First-principles data

Compound; Symmetry; Case; Functional; Remark; Result
VSeTe; No. 156; -; LDA (VWN); -; "density of states within about 0.2 eV of the Fermi energy 0.712 states/eV per atom; mean Fermi speed 2.253 10⁵ m/s; spin polarisation in the vicinity of the Fermi level 10.27 %; maximum site-projected spin moment 0.770 Bohr magnetons"
Ni3Ag7; No. 12; -; DFT-PBEsol; doubtful: the average over energy may be far from the value at the Fermi level itself, and can even change the other way; density of states within about 0.2 eV of the Fermi energy 0.681 states/eV per atom
titanium tritelluride; No. 123; -2% biaxial strain in the (110) plane; DFT-HSE06; -; "density of states within about 0.2 eV of the Fermi energy 0.277 states/eV per atom; spin polarisation in the vicinity of the Fermi level 14.86 %; maximum site-projected spin moment 1.631 Bohr magnetons"
EuAgGa3; No. 107; -; DFT-PBEsol; not the ground state; "density of states within about 0.2 eV of the Fermi energy 1.354 states/eV per atom; spin polarisation in the vicinity of the Fermi level 75.27 %; maximum site-projected spin moment 6.511 Bohr magnetons"